First-principles data

Compound	Space group	Functional	Result
ordered MgHf0.75Zr0.25RhGa	P-43m	MS0	RI at 193 nm 1.206; k at 193 nm 2.255
NiRu7	P-6m2	DFT (PBEsol)	V/N 13.0 Å³ per atom